DFT results

| crystal | symmetry | system | functional | remark | electron band mass [mₑ] |
|---|---|---|---|---|---|
| Ra3CaO4 | Cmmm | - | optB86b-vdW | - | 0.52 |
| monoclinic GaKSSe | C2/m | - | r2SCAN+rVV10 | - | 0.94 |
| monoclinic BiPTe2I2 | Pm | - | r2SCAN | doubtful | 0.35 |
| trigonal AlIn5P4As2 | P3m1 | - | PBEsol | - | 0.05 |
| Ba2C2Te | C2/m | - | r2SCAN | - | 0.48 |
| tetragonal CrCu2S4 | P-42m | - | rVV10 | doubtful: the gap is so narrow that the bands may be inverted | 2.18 |
| tetragonal Zn3BeO4 | P-4m2 | - | TASK | - | 0.32 |
| rhombohedral ordered PbS0.2Se0.4Te0.4 | R3m | - | HSE06 | - | 0.15 |
| monoclinic ordered Ga0.75Al0.25Sb0.25P0.75 | Pm | - | LDA | doubtful: the gap is so narrow that the bands may be inverted | 0.18 |
| InGaAl2AsPSb2 | P1 | - | r2SCAN | doubtful | 0.16 |
| orthorhombic Al3PAs2 | Cmc21 | - | PBEsol | doubtful | 0.31 |
| rhombohedral ordered Mg0.5Cd0.5CN2 | R-3m | superlattice with 1/1 periodicity | MS2 | - | 0.64 |
| rhombohedral ordered Cd0.25Zn0.75O | R-3m | - | mBJ | - | 0.29 |
| tetragonal SrIn2F4 | I4/mmm | - | vdW-DF-cx | - | 0.44 |
| rhombohedral SnCdNaRbCl6 | R3 | - | AM05 | - | 0.52 |
| trigonal MgGeSnS3 | P3m1 | - | r2SCAN | - | 0.32 |
| tetragonal GaYO2S | P4mm | - | r2SCAN | - | 0.27 |
| rhombohedral ordered GaP0.8Sb0.2 | R3m | - | HSE06 | - | 0.17 |
| orthorhombic ZnB2O4 | Cccm | - | HSE06 | - | 0.57 |
| tetragonal ordered Cs0.5Rb0.5CdP | P4mm | - | r2SCAN | - | 0.26 |
| monoclinic ordered Cd0.5Zn0.5Se0.25Te0.75 | Cm | - | SOGGA | - | 0.06 |
| tetragonal ordered Mg0.25Cd0.25Zn0.5S | P-42m | - | PBEsol | - | 0.18 |
| cubic ordered Cs0.75Na0.25Au | Pm-3m | - | PBEsol | - | 0.29 |
| tetragonal HgK2SiS4 | I-42m | - | HSE06 | - | 0.27 |